Simulation summary

At the rVV10 level, V3S5Se (space group Cm, #8) shows an electronic DOS in a window of about ±0.2 eV centered on the Fermi energy of 0.580 states/eV per atom, a Hill-averaged shear modulus G_H of 28.88 GPa, a Hill Young's modulus E_H of 72.44 GPa and a Voigt-Reuss-Hill Poisson ratio ν_VRH of 0.254.
According to rev-vdW-DF2, Sc3PtNi2 (space group P4/mmm) has a mean atomic volume of 16.3 A^3/atom.
According to PBEsol, TiAgAu (space group I4mm) (remark: without LO-TO splitting) has a top zone-centre optical mode of 231 cm⁻¹.
At the PBEsol level, MoCuAl (space group Imma) shows a B_0 of 197 GPa.
According to PBEsol, ZnBe3S2Se2 (space group R3m, #160) has a static dielectric constant κ of 8.3.
At the MS-B86bl level, ZnCuCd2O4 (space group P-42m, #111) shows a net spin moment of 0.13 Bohr magnetons per atom.
According to PBEsol, CdAgZr2 (space group P4/mmm, #123) (lattice fixed to that of Zr2AgZn) has a min. optical phonon freq. at Γ (imag. as negative) of 112.0 cm⁻¹.
At the PET-OMAD-S (machine-learned potential) level, OsSbS (space group P21/c, #14) shows a Hill-averaged shear modulus G_H of 100.5 GPa, a Hill Young's modulus E_H of 246.5 GPa, a Voigt-Reuss-Hill Poisson ratio ν_VRH of 0.226, a polycrystalline longitudinal sound velocity of 5.229 km s⁻¹, a transverse acoustic velocity v_T in polycrystalline form of 3.110 km s⁻¹ and a Debye temperature Θ_D from the average sound velocity of 388.9 K.